Calculated properties

reaction Ru(PhEt)(chd)* → Ru(PhEt)* + chd* on Ru(0001) precovered with 10.1 H per nm², 1.59 nm² cell, PhEt: ethylbenzene, chd: 1,3-cyclohexadiene; harmonic transition-state theory on rev-vdW-DF2 (remark: this method missed its lab check on clean surfaces' barriers; the search may have missed a lower arrangement of the layer; only an estimate, as no saddle converged; may be too fast, as any rise to the separated fragments isn't counted); log10 of the forward rate coefficient in s⁻¹ at 200 °C -23.6; log10 of the forward rate coefficient in s⁻¹ at 300 °C -16.8; log10 of the forward rate coefficient in s⁻¹ at 400 °C -12.0; log10 of the reactive sticking probability at 300 °C, assuming no blocking by the layer -20.9
AlH(CH3)2Cl(a) → AlH(CH3)2(a) + Cl(a) on the Al-terminated (110) face of Al3Ti; harmonic transition-state theory on r2SCAN+rVV10//rev-vdW-DF2 (remark: the same calculation in rev-vdW-DF2 missed its lab check on barriers); log10 of the forward rate coefficient in s⁻¹ at 200 °C 10.4; log10 of the forward rate coefficient in s⁻¹ at 300 °C 10.8; log10 of the forward rate coefficient in s⁻¹ at 400 °C 11.1; log10 kb (s⁻¹ per site, unit coverages) at 300 °C 11.5
reaction Ti(N(CH3)2)* → Ti* + N(CH3)2* on Si-terminated C49-TiSi2(021) (axes a < c < b); harmonic transition-state theory on r2SCAN+rVV10//rev-vdW-DF2 (remark: the same calculation in rev-vdW-DF2 missed its lab check on barriers); log10 of the forward rate coefficient in s⁻¹ at 200 °C -3.1; log10 of the forward rate coefficient in s⁻¹ at 300 °C -0.5; log10 of the forward rate coefficient in s⁻¹ at 400 °C 1.2; log10 kb (s⁻¹ per site, unit coverages) at 300 °C 3.5
CH3CNCH2(ads) → CH3CNCH(ads) + H(ads) on Ni-terminated δ-Ni2Si(100) (axes b < a < c); harmonic transition-state theory on RPBE//rev-vdW-DF2; log10 of the forward rate coefficient in s⁻¹ at 200 °C 5.3; log10 of the forward rate coefficient in s⁻¹ at 300 °C 6.7; log10 of the forward rate coefficient in s⁻¹ at 400 °C 7.6; log10 kb (s⁻¹ per site, unit coverages) at 300 °C 9.0